[the RPA on two polymorphs (on r2SCAN's orbitals)] TaC (P63/mmc): energy above the other structure by the RPA = 3 meV per atom